- InS in No. 194, T/K = 300: r²SCAN+rVV10 phonon thermal conductivity along the a axis 16 W m⁻¹ K⁻¹, lattice thermal conductivity along the b axis 16 W m⁻¹ K⁻¹, lattice thermal conductivity along the c axis 2.2 W m⁻¹ K⁻¹
- Rb2TiO3 in No. 64, T/K = 300: r2SCAN meta-GGA lattice thermal conductivity 1.2 W m⁻¹ K⁻¹, κ_L (isotopically pure) 1.2 W m⁻¹ K⁻¹, κ_lat (grain size 100 nm) 1.1 W m⁻¹ K⁻¹, phonon thermal diffusivity D_ph 0.70 mm²/s, volumetric heat capacity at constant volume 1.73 MJ/(m³ K), heat-capacity-weighted phonon–phonon linewidth in per cent of frequency 5.6